According to RPBE//r2SCAN+rVV10, the reaction Li(py)* + F* → Li vacancy + LiF(py)(g) (py = pyridine) at a top Li atom (originally bonded to 5 F) on LiF(100) (1.18 nm² cell) (remark: not checked against measurements) has a ΔE_des of the etch product of 2.46 eV.
At the RPBE//rev-vdW-DF2 level, the reaction Cu(cyclo[CH2CH2CHCHCH2CHCHCH])(hfac)* → Cu(hfac)* + cyclo[CH2CH2CHCHCH2CHCHCH]* on Cu(111) (hfac: hexafluoroacetylacetonate) (remark: no saddle, as the path falls straight to the products) shows a ΔE_max of the proposed path vs. adsorbed reactant of 0.05 eV.
According to rev-vdW-DF2, SiH2CH2CHCH2(a) → CH2CHCH2(a) + SiH2(a) at the Si-terminated CoSi2(111) surface (remark: this method missed its lab check) has an activation barrier relative to the adsorbed reactant of 0.39 eV.
According to ωB97M-V//ωB97X-D3(BJ), gaseous Sb(CF3) (name: (trifluoromethyl)antimony) (remark: not checked against measurements) has an ionization energy without geometry relaxation of 9.00 eV, an IP_ad of 8.98 eV, an EA_v of 1.77 eV, an EA_ad of 1.87 eV and a vertical detachment energy of the anion of 1.93 eV.
At the r2SCAN on r2SCAN+rVV10 geometries level, a surface Zn atom (bonded to 3 O, and to N of the adsorbate; 1.6 Å below the adsorbate-free surface's top heavy atom) beside intact adsorbed NH3 on pristine am-InGaZnO4 surface (adsorbed at an areal density of 0.86/nm²) (remark: one small patch, and a learned potential made the glass) shows a Bader charge on Zn in the ground state of 1.28 e and a final-state partial charge on Zn from Bader analysis, including the charge of the core hole of 1.88 e.
At the RPBE on rescaled rev-vdW-DF2 geometries level, Zn_Al in Al3Ta(110) (Al termination, depth 4.0 Å) (remark: the same calculation in rev-vdW-DF2 missed its lab check on pure metals) shows a substitutional energy of Zn at the Al site (μ_Zn and μ_Al from the pure solids) of 0.35 eV.
At the r2SCAN+rVV10 level, Pca2_1 Hf0.5Zr0.5O2:Si with 6.25% Si on the cation sublattice and 3.12% uncompensated O vacancies on the O sublattice (fully relaxed at zero stress, one Hf15Zr15Si2O62 special quasirandom structure, uniform switching path that exchanges the polar and spacer layers) (remark: not checked against measurements; the polar phase is strongly distorted) shows a polarization switching barrier of 33.3 meV per formula unit, a ΔE between final and initial polarization states, E_final − E_initial, with dopants kept on their original sites of 22.5 meV per formula unit and a spontaneous polarisation along c, taken as half the switched charge of 37.0 μC/cm².
At the ωB97M-V//ωB97X-D3(BJ) level, the gas-phase dissociation MoMeCl5 → MoCl5 + CH3 (remark: not checked against measurements) shows a BDE at 0 K of 0.32 eV.
At the r2SCAN meta-GGA level, nickel monosilicide (Pnma) (MnP-type, b < a < c, (010)[001] shear, all other stress components relaxed) (remark: not well converged with the k-mesh, so an early peak may not be real) shows a τ_true at shear strain γ = 12.2% of 9.74 GPa and a τ_true at shear strain γ = 14% of 9.08 GPa.
According to r2SCAN+rVV10, a C atom (bonded to 3 H and N; one of 6 alike) of intact adsorbed Al(NMe2)3 on SiO2(101) (α-cristobalite, single SiOH: 4.9 nm⁻²) (adsorbed at an areal density of 0.61/nm²) (remark: at best metastable, as a reacted form is lower) has a minimum C–H bond length of 1.09 Å, a longest C–H bond of 1.10 Å, an internuclear distance of the carbon-nitrogen bond of 1.46 Å and a height above the topmost non-hydrogen atom of the adsorbate-free surface of 1.8 Å.
At the transition-state theory on HSE06-D3(BJ)//r2SCAN+rVV10 level, the reaction O-[C5H13O2Si]* + Ru(EtCp)2 → O-Ru(EtCp)* + [C5H13O2Si]EtCp (Ru(EtCp)2 = bis(ethylcyclopentadienyl)ruthenium) at a full inhibitor layer of trimethoxy(propyl)silane (bound by Si(nPr)(OMe)3 + H* → SiC5H13O2* + CH4O; 1.6 per nm²) on amorphous Ta2O5 surface with an OH density of 4.7 nm⁻² (1.27 nm² surface unit cell, gas-phase pressure of 10 Pa) (remark: not checked against measurements; a higher saddle may lie on the way; from a constrained structure, not a true saddle; one patch of a glass that a learned potential made; the products lie above the transition state; the slab has a lower form; with estimated vibrations) shows a log10 of the site-normalised net rate (s⁻¹) at 150 °C, parallel reactions not considered of -47.4, a log10 of the site-normalised net rate (s⁻¹) at 250 °C, parallel reactions not considered of -37.9 and a log10 of the site-normalised net rate (s⁻¹) at 350 °C, parallel reactions not considered of -31.9.
According to ωB97M-V//ωB97X-D3(BJ), the polar dissociation of an isolated W(CO)4(NH3) molecule to W(CO)4⁻ and NH3⁺ by electron impact (remark: not checked against measurements) has a thermodynamic energy threshold E_thr at 0 K of 9.78 eV.
At the r2SCAN+rVV10 level, the reaction Ni* + TMEDA(g) → Ni(TMEDA)* (TMEDA = tetramethylethylenediamine) at a top Ni atom (originally bonded to 5 Cl) on NiCl2(10-14) (1.44 nm² cell) (remark: not checked against measurements) shows a reaction energy of ligand uptake of -1.88 eV.
According to B3LYP-D4/C-PCM, aqueous SiF-O at a corner of the cube Si8O12, whose other corners bear H (initial state, bond at the dash not yet attacked) has a Si–O_LG distance (LG: leaving group) of 1.613 Å.
At the r2SCAN+rVV10 level, the reaction O-H* + SiMe3(NMe2) → O-SiMe3* + HNMe2 (first ligand exchange) on 4H-SiC(0001), with one OH on each top Si atom (0.98 nm² surface cell) (remark: on the hexagonally stacked one of this polytype's two terraces) shows a Bader charge of the reacting O atom at the transition state of -1.66 e, a Bader charge of the reacting H atom at the transition state of 0.45 e, a Bader charge of the reacting Si atom at the transition state of 2.98 e and a Bader charge of the reacting N atom at the transition state of -1.16 e.
At the DD-r2SCAN level, a missing hafnium atom in hafnium(IV) silicate (I41/amd) (M_tot = 1 μ_B at q = -3, M_tot = 0 μ_B at q = -4) (remark: one charge is never the lowest (negative U); such values missed their lab check) shows an emission FWHM at 0 K for electron capture in charge state -3 of 0.66 eV.
According to r2SCAN (VASP), Sc on Au's site at the intrinsic stacking fault on (111) in Au (Fm-3m) (relative to its site in the bulk) (remark: not checked against measurements) has an E_seg (hexagonal stacking, 1.2 Å from the fault midplane) of 0.021 eV, an E_seg (cubic stacking, 3.6 Å from the fault midplane) of -0.006 eV, an E_seg (cubic stacking, 6.0 Å from the fault midplane) of 0.004 eV and an E_seg (cubic stacking, 10.7 Å from the fault midplane) of 0.003 eV.
According to r2SCAN-D4//ωB97X-D3(BJ), the gas-phase formation of Ta(CH3O)F4 and HF from TaF5 and CH3OH by protonolysis (remark: the same calculation in ωB97M-V missed its lab check on transition metals' reaction enthalpies) has an enthalpy change of the reaction at 298 K of 11.8 kJ mol⁻¹.
According to r2SCAN+rVV10, single Sc atom on suspended graphene with one C vacancy and N substituted at all 3 rim sites (adsorption configuration, supercell of 71 atoms excluding the adatom) (remark: an electronic state is unsure) has a work function on the side with the atom of 2.59 eV.
According to r2SCAN+rVV10, wz-Al0.67Sc0.33N:Zn,Hf with 4.17% Zn and 4.17% Hf as percentages of all cation sites (0 GPa, Al28Sc16Hf2Zn2N48 quasirandom supercell, single configuration) has a mean Z*_⊥(Al), perpendicular to c of 2.67 e, a mean c-axis Born effective charge of Al of 2.78 e, a mean Z*_⊥(Sc), perpendicular to c of 3.00 e, a mean c-axis Born effective charge of Sc of 3.26 e, a mean Z*_⊥(Hf), perpendicular to c of 3.58 e and a mean c-axis Born effective charge of Hf of 4.42 e.
At the HSE06 hybrid DFT level, substitutional F at the O site in amorphous Ga2O3 (O site, host d(O–Ga) = 1.86, 1.94, 2.05, 2.08 Å, E_F = E_CBM, μ = ½E(F2) and ½E(O2)) (remark: a learned potential made the glass; not checked against measurements; one site in one model; a lower form of another sort isn't counted) shows a ΔE_f (charge +1) of 0.44 eV.
According to r2SCAN+rVV10, the reaction Si-O + HBr → Si-Br + H-O of one molecule with one Si-O bond in Si22C22O33H66 supercell representing low-k OSG (SiCOH) with one terminal methyl per Si (at one 1.64 Å bond picked for a low transition state, with the attacked Si bonded to O at 1.62, O at 1.64, O at 1.65 and C at 1.84 Å, and the leaving O to 2 Si at an angle of 127° to the bond, in the product) (remark: the glass is a bond-switching model) has a separation between the Si under attack and the departing O of 3.37 Å, a Si(attacked)–Br(molecule) distance of 2.27 Å, an interatomic distance between the reacting molecule's Br and the migrating H of 2.32 Å and a distance d(O–H) between the leaving and transferred atoms of 0.97 Å.
At the r2SCAN meta-GGA level, (O2)_i in amorphous In–Ga–Zn–O (In:Ga:Zn = 3:1:2) (remark: a learned potential made the glass; not checked against measurements, and a related check on crystals missed) shows a standard deviation over sites beside voids of the effective correlation energy U of 0.46 eV.
According to HSE06 ΔSCF on r2SCAN geometries, an O atom (neighbours Ga at 1.86 Å (which has 4 O), Ga at 1.92 Å (5 O), In at 2.13 Å (5 O)) in amorphous oxide with a metal composition of In:Ga:Zn = 1:3:2 (pristine structure from quench run 7) (remark: not checked against measurements; a learned potential made the glass) has a XPS chemical shift ΔE_b of the O 1s level relative to its mean in the defect-free film of 0.11 eV.
According to RPBE, cluster of 4 Co atoms on Co(0001) (minimum-energy configuration found, non-reacted with the surface) (remark: the same calculation in r2SCAN+rVV10 missed its lab check) has a binding energy per atom relative to isolated adatoms (positive = bound) of 0.30 eV, a reaction energy for cluster(N) → cluster(N−1) + isolated adatom, all adsorbed of 0.50 eV, an excess energy per atom relative to the bulk metal of 0.69 eV, a binding energy per atom relative to free atoms (positive = bound) of 3.66 eV and an E_frag (2 + 2 atoms, fragments adsorbed) of 0.89 eV.
At the ωB97M-V//PBE0-D3(BJ) level, the gas-phase reaction [VMe4]2 → 2 VMe4 (remark: not checked against measurements; spin-contaminated; a ground state's spin is unsure; the dimer is a loose pair) shows a reaction enthalpy for dissociation at 298 K of 7.2 kJ mol⁻¹, a reaction Gibbs free energy at 298 K and 1 bar of -40 kJ mol⁻¹, a reaction Gibbs free energy at 500 K and 1 bar of -76 kJ mol⁻¹ and a reaction Gibbs free energy at 700 K and 1 bar of -113 kJ mol⁻¹.
According to transition-state theory on r2SCAN+rVV10, the reaction HfCl4 → HfCl3* + Cl* at a full inhibitor layer of benzenethiol (bound by PhSH + OH* → C6H5S* + H2O; 4.2 per nm²) on amorphous HfO2 surface with an OH density of 6.7 nm⁻² (1.19 nm² surface unit cell, gas-phase pressure of 10 Pa) (remark: not checked against measurements; one patch of a glass that a learned potential made; with estimated vibrations) has a log10 of the pre-exponential factor for the reaction from the adsorbed state in s⁻¹ at 250 °C of 12.8 and a lg(k/s⁻¹) for the reaction starting from the adsorbed state, 250 °C of 3.2.
According to HSE06 on r2SCAN+rVV10 geometries, polar orthorhombic (Pca21) Hf0.5Zr0.5O2 with Ce on 6.25% of the cation sites (clamped to the polar phase's (111) plane at +1% biaxial strain, in its own lowest orientation, one quasi-random Hf15Zr15Ce2O64 cell) (remark: not checked against measurements) has a highest occupied level relative to that of the polar Pca2_1 film, aligned at the anions of 0.00 eV and an anion-aligned conduction band edge, with the polar Pca21 film's conduction band edge as zero of 0.00 eV.
At the PBE0-D3(BJ)/SMD//B3LYP-D4 level, Si–Si bond rupture in aqueous medium with HF as the etching species (silicon represented by the cluster SiH2(OH)–Si(SiH3)3) (3 extra explicit H2O, [etchant] = 1 M, associative pathway) (remark: this method missed its lab check; in ωB97M-V/SMD it lies below a neighboring minimum, so is no barrier from that side; the vibrations don't confirm a saddle) shows a ΔG(TS2, Si–Si cleavage) vs. separated reactants at 25 °C of 51.1 kJ mol⁻¹.
According to r2SCAN on r2SCAN+rVV10 geometries, a C atom (bonded to 3 H and C; one of 3 alike) of intact adsorbed NEt3 on Ru(0001) surface with a 1/4 ML p(2×2) oxygen adlayer in hcp hollow sites (adsorbed at an areal density of 0.99/nm²) (remark: the hole is probably overscreened in this small cell) has a final-state partial charge on C from Bader analysis, including the charge of the core hole of -1.11 e and an increase in the adsorbate's Bader electron population with the core hole (an overestimate of the charge transfer) of 0.35.
According to r2SCAN+rVV10, the reaction Ga(acac)* + 2 F* → GaF2(acac)(g) at the added Ga atom (originally bonded to 6 F) on GaF3 (01-12) with one GaF3 unit added (2.01 nm² surface cell) (remark: not checked against measurements) has a ΔE_des of the etch product of 2.81 eV.
At the r2SCAN+rVV10//rev-vdW-DF2 level, atomic F adlayer on Si-terminated tetragonal WSi2(112) (surface cell area 1.24 nm²) (remark: not checked against measurements; the surface itself rearranges) shows an average formation energy per adsorbate with respect to F2 gas, 7.2 adsorbates/nm² of -4.36 eV, an average formation energy per adsorbate with respect to F2 gas, 9.6 adsorbates/nm² of -4.25 eV, an average formation energy per adsorbate with respect to F2 gas, 12.1 adsorbates/nm² of -4.16 eV, an average formation energy per adsorbate with respect to F2 gas, 14.5 adsorbates/nm² of -4.09 eV and an average formation energy per adsorbate with respect to F2 gas, 16.9 adsorbates/nm² of -4.07 eV.